With MACE-MPA-0 (machine-learned potential), we obtain for monoclinic LuYSi$_2$O$_7$ in C2 a shear modulus (Hill average) of 63.67 GPa, a Young's modulus (Hill average) of 166.1 GPa, a highest zone-centre vibration of the computed cell of 1039 cm⁻¹, an energy of mixing from Lu2Si2O7 and Y2Si2O7 in the C2/m structure of -0.733 meV/atom, a Poisson's ratio (Hill average) of 0.305 and a longitudinal speed of sound in a polycrystal of 6.737 km/s.
Calculations on Ti2PtNiSi2 in P21/m with PBEsol yield a formation energy of -1.0 eV/atom.
With PBEsol, we obtain for V$_{Te}$ (q = 0) (6-fold site) in a sheet of GeIn$_2$Te$_4$ (28-atom cell) (remark: doubtful) a work function of 4.8 eV.
With r2SCAN+D4, we obtain for orthorhombic GaIn$_2$Sb$_2$As(010) in Imm2 (13.3 Å film) an ionization potential of 4.6 eV.
Calculations on tetragonal AlTi in P4/nmm with PBEsol yield a volume of 16 Å³/atom.
Calculations on the (101) surface of θ-Al2Cu in I4/mcm (7.6 Å film) with WC yield a density of states within about 0.2 eV of the Fermi level of 0.376 states/eV per atom.
With r2SCAN, we obtain for orthorhombic TiO$_2$(010) in Pnma (7.5 Å film) an ionization potential of 8.1 eV. When TiO2 (anatase, I41/amd) is measured, the ionisation energy is 7.3 eV (valence band maximum relative to vacuum).
With PET-OMAD-S (machine-learned potential), we obtain for Re2CrMoO12 in I4/mmm (remark: doubtful: the cell and its end members may not have kept one structure) an energy of mixing from ReMoO6 and ReCrO6 in the P4/mmm structure of -12.98 meV/atom.
Calculations on trigonal K$_2$O(0001) in P-3 (4.5 Å film) with PBE yield a surface energy of 0.0 J/m2.
Calculations on FeB-type TiSi(001) in Pnma (5.0 Å film) with PBE yield a density of states within about 0.2 eV of the Fermi level of 1.212 states/eV per atom.
Calculations on monoclinic Sn$_2$PbBaS$_4$(010) in C2/m (10.5 Å film) with PBEsol yield an electron affinity of 3.1 eV.
Calculations on a 2D slab of monoclinic SnHfZr$_2$Te$_8$ in P2/m (1 layer) with PBE+D3(BJ) yield a cleavage energy of 0.5 J/m2.